Computed values

transition-state theory on rev-vdW-DF2//r2SCAN+rVV10 run on H-terminated Ge(001)-(2×1), reaction AsH3(g) + H* → AsH2* + H2(g) (exchange with a surface group; the two bonds swap partners) at a surface Ge atom, 2.56 nm² cell (remark: not checked against measurements) finished: base-10 logarithm of the per-site rate (s⁻¹, per free site) of barrier crossing from the gas at 1 Torr and 300 °C = -9.7, base-10 logarithm of the per-site rate (s⁻¹, per free site) of barrier crossing from the gas at 1 Torr and 400 °C = -7.7, base-10 logarithm of the per-site rate (s⁻¹, per free site) of barrier crossing from the gas at 1 Torr and 500 °C = -6.3, log10 of the rate coefficient in s⁻¹ for crossing the barrier out of the adsorbed state at 300 °C = -1.3